At the DFT-PBEsol level, a substitutional tantalum atom (12-fold site) in cubic W [Pm3̄n] (1 of 32 replaced) shows a cell length a of 5.039 Å, a ⟨dNN⟩ (dopant site, 12-fold coordination) of 2.832 Å and a ΔV_atom/V_atom of 0.365 %.
At the DFT (r2SCAN) level, monoclinic MgCu₉Sn₂ [C2/m] shows a cell length a of 8.624 Å, a b of 4.979 Å and a c-axis lattice parameter of 8.475 Å.
According to DFT (r2SCAN), a substitutional silver impurity at the iridium site (site 2 of 3) in orthorhombic La₂Ir₅B₄ [Fmmm] (1 of 15 replaced) has a cell length a of 5.535 Å, a b of 10.24 Å, a c-axis lattice parameter of 11.34 Å, a ⟨dNN⟩ (dopant site, 4-fold coordination) of 2.304 Å and a ΔV_atom/V_atom of 0.833 %.
At the DFT (r2SCAN) level, a substitutional barium impurity at the yttrium site (site 1 of 2) in monoclinic Y₆PAs₅ [C2/m] (1 of 18 replaced) shows a cell length a of 7.167 Å, a b of 12.41 Å, a c-axis lattice parameter of 7.157 Å, a ⟨dNN⟩ (dopant site, 6-fold coordination) of 3.077 Å and a ΔV_atom/V_atom of 2.461 %.
According to DFT (r2SCAN), a substitutional barium impurity at the cesium site in tetragonal Cs₂ZrBr₅I [I4mm] (1 of 8 replaced) has a cell length a of 7.800 Å, a c-axis lattice parameter of 11.35 Å and a ΔV_atom/V_atom of -0.909 %.
At the DFT (r2SCAN) level, a substitutional aluminum impurity at the germanium site (site 3 of 3) in monoclinic SnGe₅Te₆ [Pm] (1 of 10 replaced) shows a cell length a of 4.437 Å, a b of 12.66 Å, a c-axis lattice parameter of 6.168 Å, a ⟨dNN⟩ (dopant site, 6-fold coordination) of 2.984 Å and a ΔV_atom/V_atom of -1.110 %.
According to DFT (r2SCAN), In substituting for Mg in Mg3Rh3Ge [R-3m] (1 in 12) has a cell length a of 8.488 Å, a c-axis lattice parameter of 5.424 Å, a ⟨dNN⟩ (dopant site, 12-fold coordination) of 2.871 Å and a ΔV_atom/V_atom of 0.953 %.
According to DFT (r2SCAN), a substitutional tin impurity at the zirconium site (site 1 of 2) in trigonal Zr₂NbMo₃N₆ [P312] (1 of 6 replaced) has a cell length a of 5.114 Å, a c-axis lattice parameter of 5.833 Å, a ⟨dNN⟩ (dopant site, 6-fold coordination) of 2.504 Å and a ΔV_atom/V_atom of 1.232 %.
At the DFT (r2SCAN) level, tetragonal LuPd₄ [I4/m] shows a cell length a of 6.343 Å, a c-axis lattice parameter of 4.083 Å, a volumetric mass density of 12.14 g/cm3, a mean nearest-neighbour distance of 2.775 Å and an average nearest-neighbor distance around Pd (CN = 12) of 2.851 Å.
According to r²SCAN+D3(BJ), Pt5Se6Te4 [P3m1] has a cell length a of 3.872 Å and a c-axis lattice parameter of 25.62 Å.
At the DFT-PBEsol level, a substitutional tantalum impurity at the hafnium site (site 2 of 2) in a sheet of Hf₃Ti₂Se₁₀ (1 of 6 replaced) shows a cell length a of 3.587 Å, a b of 15.62 Å, a height difference Δz between the highest and lowest atoms of 3.254 Å, a ⟨dNN⟩ (dopant site, 6-fold coordination) of 2.586 Å and a per-atom area change ΔA/A0 of -1.678 %.
According to DFT (r2SCAN), Ga substituting for Zn (next to 1 S and 3 Se) in MgZnSSe [Pm] (12.5% Ga) has a cell length a of 5.660 Å, a b of 3.995 Å, a c-axis lattice parameter of 8.120 Å, a ⟨dNN⟩ (dopant site, 4-fold coordination) of 2.562 Å and a ΔV_atom/V_atom of 1.162 %.
Experiment gives PrCu2Ge2 (I4/mmm) a = 4.154, c = 10.206 Å (CeAl2Ga2 type). At the DFT-PBEsol level, tetragonal PrCu₂Ge₂ [I4/mmm] shows a cell length a of 4.080 Å, a c-axis lattice parameter of 10.17 Å, a volumetric mass density of 8.103 g/cm3, a mean nearest-neighbour distance of 2.565 Å and a minimum atomic pair distance r_min of 2.421 Å.
According to hybrid DFT (HSE06), monoclinic K₃Na₃Pt₃SbTe₅ [Cm] (middle impurity pair) has a cell length a of 12.33 Å, a b of 11.99 Å, a c-axis lattice parameter of 12.44 Å and a minimum distance between the two antimony atoms of 3.967 Å.
At the DFT-PBEsol level, a substitutional iron impurity at the aluminum site (14-fold site) in tetragonal RhPtNiAl₃ [P4mm] (8.33% Fe substitution) shows a cell length a of 2.927 Å, a c-axis lattice parameter of 9.133 Å, a ⟨dNN⟩ (dopant site, 14-fold coordination) of 2.701 Å and a ΔV_atom/V_atom of -0.291 %.
According to DFT (r2SCAN), a substitutional antimony impurity at the arsenic site (site 5 of 6) in triclinic Ga₅BAs₆ [P1] (1 of 24 replaced) has a cell length a of 3.914 Å, a b of 6.806 Å, a c-axis lattice parameter of 10.36 Å, a ⟨dNN⟩ (dopant site, 4-fold coordination) of 2.539 Å and a ΔV_atom/V_atom of 0.900 %.